Simulation summary

With r²SCAN, we obtain for SrPdCuSb2 (P4/nmm) a Sr 4d partial density of states at the Fermi level per eV per Sr atom of 0.29, a Pd 4d partial density of states at the Fermi level per eV per Pd atom of 0.36, a Cu 3d partial density of states at the Fermi level per eV per Cu atom of 0.11, a Sb 5s partial density of states at the Fermi level per eV per Sb atom of 0.043 and a Sb 5p partial density of states at the Fermi level per eV per Sb atom of 0.45. Calculations on Fe₂AsTe₃ (No. 6) with r²SCAN yield a Fe 3d partial density of states at the Fermi level per eV per Fe atom of 0.26, an As 4s partial density of states at the Fermi level per eV per As atom of 0.022, an As 4p partial density of states at the Fermi level per eV per As atom of 0.13, a Te 5s partial density of states at the Fermi level per eV per Te atom of 0.008 and a Te 5p partial density of states at the Fermi level per eV per Te atom of 0.11. Calculations on GaNi₂La₅ (No. 140) with r²SCAN yield a La 5d partial density of states at the Fermi level per eV per La atom of 0.70, a La 4f partial density of states at the Fermi level per eV per La atom of 0.075, a Ni 3d partial density of states at the Fermi level per eV per Ni atom of 0.24, a Ga 4s partial density of states at the Fermi level per eV per Ga atom of 0.024 and a Ga 4p partial density of states at the Fermi level per eV per Ga atom of 0.42. Calculations on Bi₄AuPd (No. 140) with r2SCAN+rVV10 yield a Pd 4d partial density of states at the Fermi level per eV per Pd atom of 0.26, an Au 5d partial density of states at the Fermi level per eV per Au atom of 0.10, a Bi 6s partial density of states at the Fermi level per eV per Bi atom of 0.049 and a Bi 6p partial density of states at the Fermi level per eV per Bi atom of 0.47. Calculations on MgZr2 (Cmcm) with r²SCAN yield a Zr 4d partial density of states at the Fermi level per eV per Zr atom of 0.82. Calculations on CuLa₃O (No. 62) with r²SCAN yield a La 5d partial density of states at the Fermi level per eV per La atom of 0.79, a La 4f partial density of states at the Fermi level per eV per La atom of 0.078, a Cu 3d partial density of states at the Fermi level per eV per Cu atom of 0.096 and an O 2p partial density of states at the Fermi level per eV per O atom of 0.030. With r²SCAN, we obtain for SnIr₄Sr₂Sb₃ (No. 115) a Sr 4d partial density of states at the Fermi level per eV per Sr atom of 0.31, an Ir 5d partial density of states at the Fermi level per eV per Ir atom of 0.44, a Sn 5s partial density of states at the Fermi level per eV per Sn atom of 0.030, a Sn 5p partial density of states at the Fermi level per eV per Sn atom of 0.33, a Sb 5s partial density of states at the Fermi level per eV per Sb atom of 0.022 and a Sb 5p partial density of states at the Fermi level per eV per Sb atom of 0.25. With r²SCAN, we obtain for ZnIr₃La₂As₄ (No. 115) a La 5d partial density of states at the Fermi level per eV per La atom of 0.39, a La 4f partial density of states at the Fermi level per eV per La atom of 0.092, an Ir 5d partial density of states at the Fermi level per eV per Ir atom of 0.44, a Zn 3d partial density of states at the Fermi level per eV per Zn atom of 0.011, an As 4s partial density of states at the Fermi level per eV per As atom of 0.046 and an As 4p partial density of states at the Fermi level per eV per As atom of 0.23. Calculations on CuCaSrTe₃ (No. 63) with r2SCAN+rVV10 yield a Sr 4d partial density of states at the Fermi level per eV per Sr atom of 0.12, a Ca 3d partial density of states at the Fermi level per eV per Ca atom of 0.14, a Cu 3d partial density of states at the Fermi level per eV per Cu atom of 0.56, a Te 5s partial density of states at the Fermi level per eV per Te atom of 0.006 and a Te 5p partial density of states at the Fermi level per eV per Te atom of 0.77. With r²SCAN, we obtain for AlAg₂Ca₂ (No. 71) a Ca 3d partial density of states at the Fermi level per eV per Ca atom of 0.34, an Ag 4d partial density of states at the Fermi level per eV per Ag atom of 0.043 and an Al 3p partial density of states at the Fermi level per eV per Al atom of 0.74. With r²SCAN, we obtain for AuPd₄Y₂Ge₃ (No. 115) an Y 4d partial density of states at the Fermi level per eV per Y atom of 0.92, a Pd 4d partial density of states at the Fermi level per eV per Pd atom of 0.36, an Au 5d partial density of states at the Fermi level per eV per Au atom of 0.13, a Ge 4s partial density of states at the Fermi level per eV per Ge atom of 0.038 and a Ge 4p partial density of states at the Fermi level per eV per Ge atom of 0.66. With r²SCAN, we obtain for Al₉Pt₃Y₂ (No. 15) an Y 4d partial density of states at the Fermi level per eV per Y atom of 0.73, a Pt 5d partial density of states at the Fermi level per eV per Pt atom of 0.16 and an Al 3p partial density of states at the Fermi level per eV per Al atom of 0.13. Calculations on Ti₆GeN (No. 166) with r²SCAN yield a Ti 3d partial density of states at the Fermi level per eV per Ti atom of 0.55, a Ge 4s partial density of states at the Fermi level per eV per Ge atom of 0.004, a Ge 4p partial density of states at the Fermi level per eV per Ge atom of 0.049 and a N 2p partial density of states at the Fermi level per eV per N atom of 0.030. With r²SCAN, we obtain for SnGaNi₄ (No. 26) a Ni 3d partial density of states at the Fermi level per eV per Ni atom of 0.38, a Ga 4s partial density of states at the Fermi level per eV per Ga atom of 0.034, a Ga 4p partial density of states at the Fermi level per eV per Ga atom of 0.14, a Sn 5s partial density of states at the Fermi level per eV per Sn atom of 0.021 and a Sn 5p partial density of states at the Fermi level per eV per Sn atom of 0.21. Calculations on Pd₄MnLa₂As₃ (No. 115) with r²SCAN yield a La 5d partial density of states at the Fermi level per eV per La atom of 0.62, a La 4f partial density of states at the Fermi level per eV per La atom of 0.096, a Mn 3d partial density of states at the Fermi level per eV per Mn atom of 0.29, a Pd 4d partial density of states at the Fermi level per eV per Pd atom of 0.23, an As 4s partial density of states at the Fermi level per eV per As atom of 0.025 and an As 4p partial density of states at the Fermi level per eV per As atom of 0.34. With r²SCAN, we obtain for TiHfCSb (No. 187) a Hf 5d partial density of states at the Fermi level per eV per Hf atom of 0.51, a Ti 3d partial density of states at the Fermi level per eV per Ti atom of 0.96, a C 2p partial density of states at the Fermi level per eV per C atom of 0.088, a Sb 5s partial density of states at the Fermi level per eV per Sb atom of 0.025 and a Sb 5p partial density of states at the Fermi level per eV per Sb atom of 0.54. With r2SCAN+rVV10, we obtain for CoNi₂S₆ (No. 12) a Ni 3d partial density of states at the Fermi level per eV per Ni atom of 0.12, a Co 3d partial density of states at the Fermi level per eV per Co atom of 0.50 and a S 3p partial density of states at the Fermi level per eV per S atom of 0.27. Calculations on SnPt₂SrSi (No. 129) with r²SCAN yield a Sr 4d partial density of states at the Fermi level per eV per Sr atom of 0.41, a Pt 5d partial density of states at the Fermi level per eV per Pt atom of 0.29, a Sn 5s partial density of states at the Fermi level per eV per Sn atom of 0.061, a Sn 5p partial density of states at the Fermi level per eV per Sn atom of 0.35 and a Si 3p partial density of states at the Fermi level per eV per Si atom of 0.48. Calculations on Au5SiSb (P4/mmm) with r²SCAN yield an Au 5d partial density of states at the Fermi level per eV per Au atom of 0.073, a Si 3p partial density of states at the Fermi level per eV per Si atom of 0.30, a Sb 5s partial density of states at the Fermi level per eV per Sb atom of 0.035 and a Sb 5p partial density of states at the Fermi level per eV per Sb atom of 0.38. Calculations on AgScY₂C (No. 123) with r²SCAN yield an Y 4d partial density of states at the Fermi level per eV per Y atom of 0.94, a Sc 3d partial density of states at the Fermi level per eV per Sc atom of 0.63, an Ag 4d partial density of states at the Fermi level per eV per Ag atom of 0.069 and a C 2p partial density of states at the Fermi level per eV per C atom of 0.085. Calculations on La2IrGa12 (P4/nbm) with r²SCAN yield a La 5d partial density of states at the Fermi level per eV per La atom of 0.24, a La 4f partial density of states at the Fermi level per eV per La atom of 0.087, an Ir 5d partial density of states at the Fermi level per eV per Ir atom of 0.20, a Ga 4s partial density of states at the Fermi level per eV per Ga atom of 0.028 and a Ga 4p partial density of states at the Fermi level per eV per Ga atom of 0.15. Calculations on Pd₂O₂F₃ (No. 15) with r²SCAN yield a Pd 4d partial density of states at the Fermi level per eV per Pd atom of 0.35, an O 2p partial density of states at the Fermi level per eV per O atom of 0.11 and a F 2p partial density of states at the Fermi level per eV per F atom of 0.083. Calculations on Ru₃ThB₂ (No. 191) with r²SCAN yield a Th 6d partial density of states at the Fermi level per eV per Th atom of 0.40, a Th 5f partial density of states at the Fermi level per eV per Th atom of 0.25, a Ru 4d partial density of states at the Fermi level per eV per Ru atom of 0.89 and a B 2p partial density of states at the Fermi level per eV per B atom of 0.17. Calculations on GaPtZr (No. 189) with r²SCAN yield a Zr 4d partial density of states at the Fermi level per eV per Zr atom of 0.35, a Pt 5d partial density of states at the Fermi level per eV per Pt atom of 0.096, a Ga 4s partial density of states at the Fermi level per eV per Ga atom of 0.010 and a Ga 4p partial density of states at the Fermi level per eV per Ga atom of 0.11.